Formula & Space group & Case & Method & D(E) averaged from about 0.2 eV below to about 0.2 eV above E$_F$ [states/eV per atom] & DOS spin polarization near E$_F$ [%] & Maximum local spin moment [μ_B] & E$_{strain}$ [meV/atom] & σ$_{uniaxial}$ (tensile > 0) [GPa] \\
\hline
Sr2FeIr4Ge3 & P-4m2 & +0.75% uniaxial strain along [110] & r²SCAN & 0.491 & -29.59 & 3.242 & 0.512 & 1.142 \\